Simulation summary

Q: What does rev-vdW-DF2//r²SCAN+rVV10 give for the reaction O-H* + (O)2Hf(C5H5)(NMe2)* → (O)3Hf(C5H5)* + HNMe2 (later ligand exchange; following O-H* + HfCp(NMe2)3 → O-Hf(C5H5)(NMe2)2* + HNMe2 and then O-H* + O-Hf(C5H5)(NMe2)2* → (O)2Hf(C5H5)(NMe2)* + HNMe2; the grafted Hf is bonded to two O of the surface) on amorphous SiO2 with 4.1×10¹⁴ OH/cm² (A = 1.45 nm² per surface cell) (remark: r2SCAN+rVV10 missed its lab check on barriers; a lower path may exist; may be largely strain; one patch of a glass that a learned potential made)?
A: The E_a is 2.46 eV and the backward barrier from the adsorbed products is 3.34 eV.